DFT results

| Compound | Case | Functional | Remark | Ir–N distance in the transition state, breaking bond [angstrom] | Imaginary frequency of the transition state (magnitude, rigid slab) [cm-1] | net Bader charge of the adsorbate at the transition state [e] | E_ZPE(TS) − E_ZPE(IS) [eV] |
|---|---|---|---|---|---|---|---|
| the reaction Ir(Me-amd)(CO)* → Ir(CO)* + Me-amd* on Ir(111) | Me-amd: N,N'-dimethylacetamidinate | rev-vdW-DF2 | - | 2.65 | 31 | -0.20 | -0.01 |
| reaction Ir(CH3NC(CH2)NCH3)* → Ir* + CH3NC(CH2)NCH3* on Si-terminated IrSi(011) (axes b < a < c) | - | rev-vdW-DF2 | - | 3.10 | 47 | -2.04 | -0.03 |
| dissociation of adsorbed Ir(CH3NC(CH3)NCH2) into adsorbed Ir and adsorbed CH3NC(CH3)NCH2 on Al/Ir-terminated IrAl(110) | - | rev-vdW-DF2 | the barrier may be too low, as DFT didn't follow the whole path | 2.44 | 54 | -1.89 | -0.04 |